First-principles data

DFT-r2SCAN run on MgSn4Se5 in R-3m, +1% biaxial strain in the (0001) plane, other dimensions held finished: mean nearest-neighbor separation = 2.961 Å, shortest Sn–X distance (X in the first shell) = 3.008 Å, maximum distance from Sn to its first-shell neighbors = 3.054 Å
DFT-r2SCAN run on Mg2GaPN4 in Pmn2_1, No. 31, (001) plane strained biaxially by +1.6%, remaining dimensions unchanged finished: mean nearest-neighbor separation = 1.792 Å, shortest N–X distance (X in the first shell) = 1.648 Å, maximum distance from N to its first-shell neighbors = 1.692 Å
HSE06+D3 run on gamma-GaSe in R3m, +1.6% uniaxial strain along [11-20], other dimensions held finished: mean nearest-neighbor separation = 2.455 Å, shortest Se–X distance (X in the first shell) = 2.460 Å, maximum distance from Se to its first-shell neighbors = 2.471 Å
DFT-r2SCAN run on In3GaP4 in P-4m2, on the lattice of In3GaAs4 finished: mean nearest-neighbor separation = 2.582 Å, average P-site bond length (4 nearest neighbors) = 2.599 Å
DFT-r2SCAN run on MoRh2 in Cmcm, No. 63, in the unit cell of MoPd2 finished: mean nearest-neighbor separation = 2.727 Å, average Rh-site bond length (12 nearest neighbors) = 2.754 Å
DFT-PBEsol run on ordered Rb0.5K0.5TlIn2Te2 in C2/m, No. 12, in the unit cell of RbKTl2Au4Te4 finished: mean nearest-neighbor separation = 2.996 Å, average In-site bond length (3 nearest neighbors) = 3.019 Å
r2SCAN+D3(BJ) run on TiSnPtS6 in P3m1, No. 156, shear strain of +5.4% between the [1-100] and [11-20] directions finished: mean nearest-neighbor separation = 2.432 Å, shortest S–X distance (X in the first shell) = 2.370 Å, maximum distance from S to its first-shell neighbors = 2.569 Å
DFT-r2SCAN run on Ni4Zn3Al in I4/mmm, No. 139, in the unit cell of Pt4Zn3Al finished: mean nearest-neighbor separation = 2.645 Å, average Ni-site bond length (12 nearest neighbors) = 2.727 Å
DFT-r2SCAN run on ordered Rb0.5Cs0.5CdAs in P-3m1, No. 164, in the unit cell of RbCsZn2As2 finished: mean nearest-neighbor separation = 2.876 Å, average Cd-site bond length (3 nearest neighbors) = 2.448 Å
DFT-r2SCAN run on Rb2AgAuSe2 in P-6m2, No. 187, in the unit cell of Rb2AgAuTe2 finished: mean nearest-neighbor separation = 3.099 Å, average Se-site bond length (3 nearest neighbors) = 2.754 Å
DFT-r2SCAN run on SrBr2 in Fm-3m, on the lattice of BaBr2 finished: mean nearest-neighbor separation = 3.343 Å, average Sr-site bond length (8 nearest neighbors) = 3.343 Å
DFT-r2SCAN run on CuIn2AsSe2 in I-4m2, No. 119, (001) plane strained biaxially by +3%, remaining dimensions unchanged finished: mean nearest-neighbor separation = 2.583 Å, shortest In–X distance (X in the first shell) = 2.669 Å, maximum distance from In to its first-shell neighbors = 2.687 Å
DFT-r2SCAN run on W2CoCu in Pmm2, No. 25, in the unit cell of W2CoPt finished: mean nearest-neighbor separation = 2.662 Å, average Cu-site bond length (12 nearest neighbors) = 2.707 Å
DFT-r2SCAN run on MgYCu2Si2 in P-3m1, on the lattice of MgYPt2Si2 finished: mean nearest-neighbor separation = 2.601 Å, average Cu-site bond length (3 nearest neighbors) = 2.451 Å
DFT-r2SCAN run on Lu3Sb2S in P-3m1, No. 164, in the unit cell of Sc3Sb2S finished: mean nearest-neighbor separation = 2.801 Å, average Lu-site bond length (6 nearest neighbors) = 2.834 Å
DFT-r2SCAN run on In2BiSbSe4 in P2/m, No. 10, (001) plane strained biaxially by +1.6%, remaining dimensions unchanged finished: mean nearest-neighbor separation = 3.011 Å, shortest Bi–X distance (X in the first shell) = 2.997 Å, maximum distance from Bi to its first-shell neighbors = 3.000 Å
DFT-HSE06 run on Rb2TeBr4 in I4/mmm, No. 139, in the unit cell of Rb2SeBr4 finished: mean nearest-neighbor separation = 2.990 Å, average Te-site bond length (4 nearest neighbors) = 2.749 Å
r2SCAN+D3(BJ) run on SnPtS2Se2 in P-3m1, No. 164, (0001) plane strained biaxially by +2%, remaining dimensions unchanged finished: mean nearest-neighbor separation = 2.562 Å, shortest Pt–X distance (X in the first shell) = 2.522 Å, maximum distance from Pt to its first-shell neighbors = 2.522 Å
DFT-PBEsol run on LiLu2O3H in Immm, No. 71, in the unit cell of LiLa2O3H finished: mean nearest-neighbor separation = 2.071 Å, average Lu-site bond length (9 nearest neighbors) = 2.552 Å
DFT-r2SCAN run on LiBaGaSb2 in I-4m2, on the lattice of LiBaInSb2 finished: mean nearest-neighbor separation = 3.015 Å, average Ga-site bond length (8 nearest neighbors) = 3.012 Å
DFT-HSE06 run on ordered Na0.5Li0.5TaS2 in P-3m1, No. 164, (0001) plane strained biaxially by -1.5%, remaining dimensions unchanged finished: mean nearest-neighbor separation = 2.513 Å, shortest Na–X distance (X in the first shell) = 2.763 Å, maximum distance from Na to its first-shell neighbors = 2.763 Å
DFT-PBEsol run on WAlS4 in Cmmm, +3.6% shear strain between [100] and [001] finished: mean nearest-neighbor separation = 2.331 Å, shortest S–X distance (X in the first shell) = 2.281 Å, maximum distance from S to its first-shell neighbors = 2.494 Å
DFT-r2SCAN run on SrRhSn in P4/nmm, +3% uniaxial strain along [110], other dimensions held finished: mean nearest-neighbor separation = 2.886 Å, shortest Sr–X distance (X in the first shell) = 3.277 Å, maximum distance from Sr to its first-shell neighbors = 3.444 Å
DFT-r2SCAN run on CaPdCu4 in F-43m, No. 216, in the unit cell of CaPdAg4 finished: mean nearest-neighbor separation = 2.857 Å, average Cu-site bond length (6 nearest neighbors) = 2.731 Å